Computed values

Compound	Space group	Case	Functional	Remark	Result
the fcc Rh(111) / 2 atomic planes of bcc W(110) / fcc Rh(111) junction	-	listed from the bottom up, matched at 6:5:6 surface cells, strained by up to 2.6%, each crystal's close-packed rows turned from the last one's by 19° then 19°, the two leads aligned	r2SCAN meta-GGA	this method missed its lab check; an idealized interface; it has moments that may be an artifact	work of adhesion (between the W and the upper Rh) 5.13 J/m²
Al on Ti's site in amorphous TiSi	-	mean over sites	r2SCAN meta-GGA	not checked against measurements; a learned potential made the glass	substitution energy (against bulk Al and bulk Ti) 1.22 eV
zinc-blende GaAs	F-43m	Sr on Ga's site, charge -1, Sr relaxed off the site, no free-carrier scattering, 1e20 defects/cm³	HSE06 (partly with r²SCAN force constants) + T-matrix and Boltzmann transport	the same calculation in r2SCAN missed its lab check on dopants that give free carriers; the defect's scattering is probably a little low; from a small supercell, whose images affect the defect strongly	reduction of the lattice thermal conductivity at 300 K 61 %; added thermal resistivity at 300 K 34 m K/kW
hydroxylated anatase TiO2(001), with 4.7 terminal OH per nm²	-	Ti atom (in C6H18N3Ti; bonded to 3 N, and to O of the surface) of the adsorbed product of the step O-H* + Ti(NMe2)4 → O-Ti(NMe2)3* + HNMe2, coverage 0.78 per nm²	r²SCAN ΔSCF on r²SCAN+rVV10 geometries	not checked against measurements; the real surface's full reconstruction is left out; the product may have lower forms; less sure for a transition metal in a compound	core-level Ti 2p3/2 binding-energy shift (relative to Ti bonded to 4 N in gaseous Ti(NMe2)4) 0.44 eV; initial-state part of the Ti 2p3/2 shift (relative to Ti bonded to 4 N in gaseous Ti(NMe2)4) 1.18 eV; final-state (screening) part of the Ti 2p3/2 shift (relative to Ti bonded to 4 N in gaseous Ti(NMe2)4) -0.74 eV